Simulation summary

Q: What does r²SCAN+rVV10 give for the etch step (*Ge)2(*GeH)Ge(OH) + H2O(g) + NH3(g) → (*Ge)(*GeH)Ge(OH)2 + *GeH + NH3(g) (H2O breaking the Ge-Ge back bond, with NH3 as the proton's relay) on (2×1) Ge(100) with one hydrogen atom chemisorbed on each atom of the surface dimers (1.28 nm² surface cell)?
A: The change in the cell's outward dipole (at the transition state, from the surface before the step) is 0.16 e Å, the Hirshfeld charge of the reacting O atom (at the transition state) is -0.29 e, the Hirshfeld charge of the reacting N atom (at the transition state) is -0.17 e and the change in the cell's outward dipole (after the step, with any gaseous product gone, from the surface before the step) is -0.10 e Å.

Task: estimate the r²SCAN+rVV10 result for the etch step (*O)2SiF2 + H2O(g) → (*O)SiF2(OH) + *OH (H2O breaking the Si-O back bond; once the site has reacted with 1 HF) on α-quartz SiO2(10-10) with 7.6 vicinal silanols per nm² (1.31 nm² cell).
Answer: change in the cell's outward dipole (with the products adsorbed, from the surface before the step) -0.23 e Å

Task: estimate the r²SCAN+rVV10 result for the etch step *ZnF + *O + HF(g) + H2O(g) → *ZnF-F + *O-H + H2O(g), where F is shared with Zn and Zn (HF splitting its H-F bond over ZnF and O, with H2O as the proton's relay) on fluorinated wurtzite ZnO(0001) (5.6 bridging F nm⁻²) (site with one O initially coordinated to four Zn (1.94, 2.01, 2.04, 2.05 Å), 1.08 nm² surface cell) (remark: the polar slab has an unscreened field; the saddle covers only a later part of the step).
Answer: change in the cell's outward dipole (at the transition state, from the surface before the step) -0.17 e Å

Q: What does r²SCAN+rVV10 give for the reaction I* + H* → HI(g) (recombinative desorption) at neighbouring atoms of two dimers in one row (Si-I and Ge-H) on otherwise clean 2×1-reconstructed Si(001) surface (2.36 nm² supercell) (remark: a state with two lone dangling bonds may have a lower, spin-polarized form)?
A: The change in the cell's outward dipole (after the step, with any gaseous product gone, from the surface before the step) is 0.00 e Å.